DFT results

formula	space group	case	theory	remark	energy of formation [eV]
rhombohedral InGaAl2O6	R3, no. 146	neutral In(Al) (site 1 of 2), 40-atom host supercell, chemical potentials taken from the elemental phases	SevenNet-l3i5 (machine-learned potential)	-	4.36
CdBe4SSe4	Imm2	neutral Se vacancy (3-fold site), 30-atom cell, from the pure elements	r2SCAN+D3(BJ)	doubtful: it includes the strain energy of another functional's geometry	3.94